crystal, space group, method, formation energy per atom [eV/atom]
LiHgVO4, "Cmcm, no. 63", r2SCAN+rVV10, -1.94